Calculated properties

With r2SCAN+U+rVV10, we obtain for molybdenum(III) iodide (space group P63/mcm) a shear modulus of 6 GPa and a Young's modulus of 16 GPa.
Calculations on Ti3SnN2 (titanium tin nitride) (space group P63/mmc) with DFT-r2SCAN yield a shear modulus of 103 GPa and a Young's modulus of 260 GPa.